Calculations on the etch step (*C)3SiH + HF(g) + H2O(g) → (*C)3SiF + H2(g) + H2O(g) (HF replacing H, with H2O as the proton's relay) on 4H-SiC(0001), with one H on each top Si atom (0.98 nm² cell) with r²SCAN+rVV10 (remark: on the hexagonally stacked one of this polytype's two terraces) yield a highest occupied level of the slab (before the step, relative to vacuum) of -6.13 eV, a lowest unoccupied level of the slab (before the step, relative to vacuum) of -3.29 eV and a change in the cell's outward dipole (at the transition state, from the surface before the step) of 0.41 e Å.

With BEEF-vdW on rescaled rev-vdW-DF2 geometries, we obtain for substitutional In at the Si site 0.3 Å below the Ni/Si-terminated NiSi(111) surface (shortest axis b, longest axis c) (remark: the same calculation in rev-vdW-DF2 missed its lab check on pure metals) a substitution energy (In taken from gaseous InH3 minus 3/2 H2, Si returned to solid Si) of -2.07 eV and a segregation energy (from the like site 4.9 Å deep, negative if this site is favored) of -1.37 eV.

Calculations on bis(ethylcyclopentadienyl)ruthenium adsorbed on a full inhibitor layer of ethanol (bound by EtOH → C2H5O* + ½ H2; 5.4 per nm²), less one molecule per cell, on clean (0001) facet of Co (10 Pa gas pressure, 1.47 nm² cell) with transition-state theory on optB88-vdW//r²SCAN+rVV10 (remark: not checked against measurements; the reference layer relaxed to a lower form; with estimated vibrations) yield a log10 of the equilibrium fractional coverage by the intact molecule, ignoring reactions (250 °C) of -7.7.

With r2SCAN, we obtain for an O atom (bonded to 2 In, 1 Ga and 1 Zn; 3.28 Å from the defect) at an O vacancy (charge +2; the missing O was bonded to 2 In, 1 Ga and 1 Zn; nearest metals Zn at 2.2 Å, Ga at 2.4 Å, In at 2.4 Å, In at 2.6 Å and Zn at 3.5 Å) in amorphous mixed oxide of indium, gallium and zinc in the atomic proportions 2:1:1 (remark: not checked against measurements; a learned potential made the glass; without the cell's charged background, about 0.2 eV higher per unit of positive charge; with the core hole its sign may differ) an initial-state O 1s binding-energy shift (relative to its element's mean in the defect-free film) of 0.43 eV and an initial-state O 1s binding-energy shift (relative to the same atom without the defect) of 0.20 eV.

Calculations on LiAu3Sn4 in P6_3mc (r2SCAN-optimized geometry) with HSE06 + Boltzmann transport with a constant relaxation time (remark: the same calculation in r2SCAN missed its lab check on Hall coefficients for a constant mean free path; so anisotropic that a polycrystal's value can lie far from the mean) yield an ordinary weak-field Hall coefficient at 295 K (negative if electron-like) (field along a) of 2.76 ×10⁻¹⁰ m³/C, an ordinary weak-field Hall coefficient at 295 K (negative if electron-like) (field along c) of 5.70 ×10⁻¹⁰ m³/C and an ordinary weak-field Hall coefficient at 295 K (negative if electron-like) (averaged over directions) of 3.74 ×10⁻¹⁰ m³/C.

With r2SCAN, we obtain for a Ga atom (bonded to 4 O; 2.73 Å from the defect) at interstitial H (charge +1; as a hydroxyl; nearest metals In at 2.5 Å, In at 2.7 Å, In at 2.7 Å, Zn at 2.7 Å and Ga at 2.7 Å) in amorphous InGaZnO4 generated with a cooling rate of 3 K/ps (remark: not checked against measurements; a learned potential made the glass; without the cell's charged background, about 0.2 eV higher per unit of positive charge; with the core hole its sign may differ) an initial-state Ga 1s binding-energy shift (relative to its element's mean in the defect-free film) of 0.17 eV and an initial-state Ga 1s binding-energy shift (relative to the same atom without the defect) of 0.18 eV.

With r2SCAN, we obtain for polar orthorhombic (Pca21) HfO2 with uncompensated vacancies on 3.12% of the O sites (stress-free, Hf32O62 cell, single domain, axis 1 the long one and 3 along the polarization as counted from fluorite) (remark: not checked against measurements) an elastic constant C11 of 386 GPa, an elastic constant C22 of 402 GPa, an elastic constant C33 of 381 GPa, an elastic constant C23 of 127 GPa, an elastic constant C13 of 110 GPa and an elastic constant C12 of 148 GPa.

Calculations on the reaction [C2H5O]* + MoCl5 → Cl* + [C2H5O]MoCl4 at a full inhibitor layer of ethanol (bound by EtOH + OH* → C2H5O* + H2O; 5.6 per nm²), less one molecule per cell, on Cu2O(100) with a bridging OH density of 5.6 nm⁻², as a model of the native oxide on Cu (10 Pa gas pressure, 1.43 nm² cell) with transition-state theory on rev-vdW-DF2//r²SCAN+rVV10 (remark: not checked against measurements; from a constrained structure, not a true saddle; in the adsorbed product the ligand only bridges to the surface; other bonds change too; with estimated vibrations) yield a log10 of the reverse rate constant in s⁻¹ (400 °C) of 6.8.

With r2SCAN, we obtain for an added Li atom in a-Si3N4 (q = +1 e, averaged over the simulation cells) (remark: a learned potential made the glass) a Bader charge of Li (at the transition state of migration) of 0.86 e, a net spin moment (at the transition state of migration) of 0 μB, a distance from Li to its nearest atom (at the transition state of migration) of 1.78 Å and a strain energy of the glass (at the transition state of migration) of 0.86 eV.

Calculations on the F_{i}–Hf_{Si} center in α-quartz silicon(IV) oxide (defect charge of -1) with r2SCAN yield a Bader charge of Si (one atom 4.2 Å from the defect's centre) of 3.22 e.

Calculations on the reaction LuI3(g) + e⁻ → LuI2⁺(g) + I(g) + 2e⁻ with r²SCAN-D4//ωB97X-D3(BJ) (remark: not checked against measurements) yield a thermochemical threshold energy at 0 K of 10.58 eV.

Calculations on the surface reaction CHC(CF3)O* + O* ⟶ CC(CF3)O* + OH* on the Ru(0001) slab with harmonic transition-state theory on optB88-vdW//rev-vdW-DF2 (remark: the same calculation in rev-vdW-DF2 missed its lab check on barriers) yield a log10 of the forward rate constant in s⁻¹ (200 °C, per site at unit coverages) of -2.9, a log10 of the forward rate constant in s⁻¹ (300 °C, per site at unit coverages) of 0.0, a log10 of the forward rate constant in s⁻¹ (400 °C, per site at unit coverages) of 2.0 and a log10 of the backward rate constant in s⁻¹ (300 °C, per site at unit coverages) of 4.6.

Calculations on the etch step (*Si)(*SiH)2SiCl + HCl(g) → (*SiH)2SiCl2 + *SiH (HCl breaking the Si-Si back bond) on Si(110) with a single hydrogen atom chemisorbed on each first-layer silicon atom (1.25 nm² supercell) with r²SCAN+rVV10 yield a length of the new Si-Cl bond in the product of 2.07 Å and a length of the new Si-H bond in the product of 1.49 Å.

With r²SCAN+rVV10, we obtain for a Pbcn Hf0.5Zr0.5O2 (100) slab in vacuum (6 cation layers) (uncapped, strained +3% along both in-plane axes, Hf and Zr each occupying every other cation plane, face indexed on a 4.9 × 5.7 × 5.2 Å lattice) (remark: not checked against measurements; the k-mesh can miss a band edge) an ionisation energy (mean of both faces) of 7.77 eV, an electron affinity (mean of both faces) of 3.19 eV and a theoretical band gap (counting any surface states) of 4.58 eV.

Calculations on (2,4-dimethylpentadienyl)(ethylcyclopentadienyl)ruthenium adsorbed on a full inhibitor layer of 3-hexyne (bound by hexyne → C6H9* + ½ H2; 2.8 per nm²) on bare (100) face of TiN (1.78 nm² surface unit cell) with r²SCAN+rVV10 (remark: not checked against measurements) yield a molecular adsorption energy (negative if bound) of -0.85 eV.

With rev-vdW-DF2//r²SCAN+rVV10, we obtain for the ligand transfer F* + SOCl2 → Cl* + SOFCl, which hands Cl to a top Hf atom (originally bonded to 5 F and 1 O) on F-covered amorphous HfO2 (6.7 F atoms/nm²) (surface unit cell of 1.19 nm²) (remark: not checked against measurements; one patch of a glass that a learned potential made; the surface is metastable, as it has a lower form) an adsorption energy before reaction (negative if bound) of -0.73 eV, a reaction energy (from the separated reactants to the separated products) of 0.28 eV, a reaction energy (from the separated reactants to the adsorbed products, before desorption) of 0.08 eV and a desorption energy of the gaseous product of 0.19 eV.